Computed values

Crystal  Case  Functional  Remark  Smallest distance between an silver atom and any aluminum atom [angstrom]  Smallest distance between an silver atom and any ruthenium atom [angstrom]  Bader partial charge on the Ag solute [e]  Segregation-induced normal expansion of the grain boundary, relative to the undecorated boundary [angstrom]
Ag substituting for Al at the Σ3 (112)[1-10] symmetric tilt grain boundary in CsCl-type RuAl  1.15 solute atoms per nm²  r²SCAN  a lower, rearranged form isn't counted  2.55  2.63  -0.40  0.01